Calculated properties

LDA gives V2Ru2PtAu3 (Fmmm) (remark: doubtful: it includes the strain energy of another functional's geometry) a formation energy of 0.04 eV per atom.